orthorhombic WO₂ (Pbcn) by r2SCAN+U => net spin moment 0.7 μ_B/atom
trigonal BeGa₂Te₂ (P3m1) by r2SCAN+rVV10 => net spin moment 0.0 μ_B/atom
hexagonal Y₃AlSb₄ (P6₃/mmc) by r2SCAN+rVV10 => net spin moment 0.0 μ_B/atom
Au2CSe (Cmcm) by r2SCAN+rVV10 => net spin moment 0.0 μ_B/atom
triclinic Y₂GeTe₄ (P1) by r2SCAN+rVV10 => net spin moment 0.0 μ_B/atom
monoclinic La₂NiSnS₆ (P2₁/m) by r2SCAN+rVV10 (remark: the magnetic order is undecided) => net spin moment 0.2 μ_B/atom
tetragonal ScNbF₇ (P4₂/mnm) by r2SCAN+rVV10 (remark: the magnetic order is undecided) => net spin moment 0.1 μ_B/atom
trigonal Zn₂InCrS₅ (P3m1) by r2SCAN+rVV10 (remark: the magnetic order is undecided) => net spin moment 0.3 μ_B/atom
Ti4CoPd11 (Amm2) by DFT (PBEsol) => net spin moment 0.0 μ_B/atom
orthorhombic Nb₃V₃S₈ (Pmm2) by r2SCAN+rVV10 => net spin moment 0.0 μ_B/atom
orthorhombic YAuRu₂O₆ (Aea2) by DFT (r2SCAN) => net spin moment 0.0 μ_B/atom
rhombohedral RhSCl (R3̄m) by DFT (r2SCAN) => net spin moment 0.0 μ_B/atom
tetragonal NiAlSi₂P₄ (I4̄2m) by DFT (r2SCAN) => net spin moment 0.0 μ_B/atom
Sc4N (R-3m) by DFT (r2SCAN) (remark: the magnetic order is undecided) => net spin moment 0.3 μ_B/atom
cubic Sr₃PbPoTe₃ (Pm3̄m) by r2SCAN+rVV10 => net spin moment 0.0 μ_B/atom
hexagonal NiPd (P6̄m2) by DFT (r2SCAN) => net spin moment 0.6 μ_B/atom
trigonal ordered Ti₂Mn₃Ge₀.₅Si₀.₅ (P3̄m1) by DFT (r2SCAN) (remark: the magnetic order is undecided) => net spin moment 0.2 μ_B/atom
orthorhombic PtIrBr₇ (Cmmm) by r2SCAN+rVV10 (remark: the magnetic order is undecided) => net spin moment 0.1 μ_B/atom
tetragonal TiMo₂Si (P4₂/mmc) by DFT (r2SCAN) => net spin moment 0.0 μ_B/atom
TaCO4 (P1) by r2SCAN+rVV10 => net spin moment 0.0 μ_B/atom
monoclinic CuTaWO₇ (C2/m) by r2SCAN+rVV10 (remark: the magnetic order is undecided) => net spin moment 0.2 μ_B/atom
orthorhombic LiBe₄BN₄ (Pmmn) by DFT (r2SCAN) => net spin moment 0.0 μ_B/atom
tetragonal Mn₃RuC (P4̄m2) by DFT (r2SCAN) => net spin moment 0.0 μ_B/atom
triclinic LiHg₆Os₇O₂₄ (P1̄) by r2SCAN+rVV10 (remark: the magnetic order is undecided) => net spin moment 0.0 μ_B/atom